crystal & symmetry & system & method & result \\
\hline
Bi1 Li1 S2 & R-3m & biaxially strained by +1.5% in the (0001) plane, cell otherwise fixed & DFT (r2SCAN) & strain energy Es 3.637 meV atom⁻¹; avg. in-plane stress (+ = tension) 1.843 GPa \\
Sr2ZnTe2F2 & P-4m2 & +1.2% biaxial strain in the (100) plane & DFT (LDA) & strain energy Es 2.180 meV atom⁻¹; avg. in-plane stress (+ = tension) 1.264 GPa \\
zinc tungstate & P2/c & uniaxial strain ε = -1% along [010] & r2SCAN+SOC & strain energy Es 0.518 meV atom⁻¹; uniaxial stress σ (positive in tension) -1.537 GPa \\
cubic cadmium sulphide & F-43m & uniaxial strain ε = -1% along [001] & DFT (LDA) & strain energy Es 0.215 meV atom⁻¹; uniaxial stress σ (positive in tension) -0.279 GPa \\